DFT results

| Crystal | Case | Theory | Remark | Result |
|---|---|---|---|---|
| TiN(111) capped by a complete NH layer occupying the next N layer's sites | reaction N-H* + ZrCl4 → N-ZrCl3* + HCl (first ligand exchange), periodic surface cell, 0.93 nm² | rev-vdW-DF2//r2SCAN+rVV10 | not checked against measurements | adsorption energy before reaction (negative if bound) -1.43 eV; energy change on going from the separated reactants to the separated products -1.02 eV; energy of the adsorbed products relative to the separated reactants, before desorption -1.42 eV; desorption energy of the gas-phase product 0.40 eV |
| dimerized silicon (100)-(2×1) with one Si–H bond per dimer atom | reaction Si-H* + Si3H8 → Si-SiH2(SiH3)* + SiH4 (ligand exchange on a hydrogen-ended surface), slab area 1.18 nm² per cell | RPBE//r2SCAN+rVV10 | not checked against measurements | reactant adsorption energy (negative if bound) 0.43 eV; final-state energy with the by-product desorbed, referenced to the isolated reactants 0.09 eV; reaction energy ΔEr before product desorption, referenced to the separated reactants 0.34 eV; E_des of the gas-phase product -0.24 eV |
| (10-10) surface of fluorinated wurtzite-type ZnO, 11.9 F atoms/nm² | ligand transfer F* + TaCl5 → Cl* + TaFCl4, which hands Cl to a top Zn atom (originally bonded to 4 F and 1 O), 1.34 nm^2 surface supercell | r2SCAN+rVV10 | not checked against measurements; the surface is metastable, as it has a lower form | adsorption energy before reaction (negative if bound) -1.80 eV; energy change of reaction, separated reactants to products after desorption -0.85 eV; ΔE from separated reactants to adsorbed products, prior to desorption -2.07 eV; desorption energy of the volatile product 1.22 eV |
| α-cristobalite SiO2(101) with 4.9 NH2 per nm² | etch step (*O)3Si(NH2) + HF(g) → (*O)2SiF(NH2) + *OH (HF breaking the Si-O back bond), supercell cross-section 1.63 nm² | r2SCAN+rVV10 | not checked against measurements; the surface is metastable, as it has a lower form | reactant adsorption energy (negative if bound) -0.71 eV; energy of reaction (infinitely separated reactants to product) 0.11 eV; reaction energy ΔE at the best site identified (product minus isolated reactants) -0.58 eV |
| clean GaSb (110) facet | reaction SbH3(g) → SbH2* + H* (dissociative adsorption; SbH2 goes to the Ga atom and H to the Sb atom) at two bonded surface atoms (bare Ga and bare Sb), periodic surface cell, 1.58 nm² | RPBE//r2SCAN+rVV10 | not checked against measurements | adsorption energy before reaction (negative if bound) -0.02 eV; E_rxn (product vs. separated reactants) 0.20 eV |
| H/Ge(111) | reaction SnCl2(g) + H* → SnHCl2* (insertion in a surface bond) at a surface Ge atom, periodic surface cell, 1.25 nm² | HSE06-D3(BJ)//r2SCAN+rVV10 | not checked against measurements | adsorption energy before reaction (negative if bound) -0.72 eV; E_rxn (product vs. separated reactants) -0.89 eV |
| W(110), with half a layer of O in threefold hollows (2×1) | reaction ZnEt2 → ZnEt* + Et* (dissociative adsorption), 1.13 nm² cell | r2SCAN+rVV10 | not checked against measurements | adsorption energy before reaction (negative if bound) -1.33 eV; E_rxn (product vs. separated reactants) -2.12 eV |
| bare GaAs(111)B-(2×2) | reaction H2O(g) → OH* + H* (dissociative adsorption) at two atoms of one trimer (bare As and bare As), periodic surface cell, 1.66 nm² | HSE06-D3(BJ)//r2SCAN+rVV10 | not checked against measurements | adsorption energy before reaction (negative if bound) -0.27 eV |
| (10-14) facet of MgCl2 | ligand transfer Cl* + Zn(C2H5)2 → C2H5* + ZnCl(C2H5), which hands C2H5 to a top Mg atom (originally bonded to 5 Cl), 1.56 nm^2 surface supercell | rev-vdW-DF2//r2SCAN+rVV10 | not checked against measurements | adsorption energy before reaction (negative if bound) -0.49 eV; ΔE from separated reactants to adsorbed products, prior to desorption 0.66 eV; reaction energy from the separated reactants to the separated products, in the surface's lowest form found 1.00 eV |
| otherwise H-covered diamond(111) | reaction H(g) + F* → HF(g) (abstraction by a radical) at a surface C atom, a neighbouring C bears H, 0.88 nm² cell | RPBE//r2SCAN+rVV10 | not checked against measurements | adsorption energy before reaction (negative if bound) 0.03 eV; energy change on going from the separated reactants to the separated products -1.20 eV; energy of the adsorbed products relative to the separated reactants, before desorption -1.14 eV; desorption energy of the gas-phase product -0.06 eV |
| amorphous Si3N4 surface terminated with 4.3 NH2 and 4.3 NH per nm² | etch step (*N)SiF3 + HF(g) → *NH + SiF4(g) (HF breaking the last Si-N back bond, with a neighbouring group of the surface as the proton's relay; once the site has reacted with 2 HF; the site also has a dative bond to *NH2), silicon atom with starting bonds of 1.61, 1.61 and 1.63 Å to fluorine and 1.73 and 2.15 Å to nitrogen, losing the 1.73 Å bond, 1.16 nm² simulation cell | RPBE//r2SCAN+rVV10 | not checked against measurements; one patch of a glass that a learned potential made; one site of one small amorphous model; the surface is metastable, as it has a lower form | reactant adsorption energy (negative if bound) -0.53 eV |
| Ge(001)-(2×1):H surface, apart from the reacting sites | reaction SiH2Cl2(g) → SiH2Cl* + Cl* (dissociative adsorption; SiH2Cl goes to the Ge atom and Cl to the B atom) at the two atoms of one dimer (bare Ge and bare B), periodic surface cell, 2.56 nm² | HSE06-D3(BJ)//r2SCAN+rVV10 | not checked against measurements | adsorption energy before reaction (negative if bound) -0.54 eV |